Calculated properties

[harmonic transition-state theory on r2SCAN+rVV10//rev-vdW-DF2] reaction Ru(EtCp)2* → Ru(EtCp)* + (EtCp)* on Ru(0001) precovered with 0.6 (EtCp) per nm², 1.59 nm² of surface per periodic cell (remark: the same calculation in rev-vdW-DF2 missed its lab check on clean surfaces' barriers; DFT didn't follow the whole path; may be too fast, as any rise to the separated fragments isn't counted): log10 of the forward rate constant in s⁻¹ at 200 °C = -0.6, log10 of the forward rate constant in s⁻¹ at 300 °C = 1.8, log10 of the forward rate constant in s⁻¹ at 400 °C = 3.4
[harmonic transition-state theory on rev-vdW-DF2] decomposition of surface-bound Mo(cyclo-C(CH2CH2)CHCHCHCH) to adsorbed Mo and adsorbed cyclo-C(CH2CH2)CHCHCHCH on molybdenum (110) (remark: this method missed its lab check on barriers; the barrier may be far too high, as the path may not begin at the reactant's lowest pose; DFT didn't follow the whole path): log10 of the forward rate constant in s⁻¹ at 200 °C = 1.7, log10 of the forward rate constant in s⁻¹ at 300 °C = 3.7, log10 of the forward rate constant in s⁻¹ at 400 °C = 5.1, log10 of the reverse rate constant in s⁻¹ at 300 °C, per site at unit coverages = 3.0